DFT results

tetragonal Na2CsPSe4 (I-42m) | DFT (PBEsol) | elastic stiffness coefficient c33: 24.98 GPa | elastic stiffness coefficient c44: 4.95 GPa | polycrystalline Poisson's ratio ν (Hill average): 0.337 | longitudinal sound velocity v_l (polycrystalline): 2.892 km s⁻¹ | v_t (polycrystal): 1.435 km s⁻¹ | θ_D^el: 153.7 K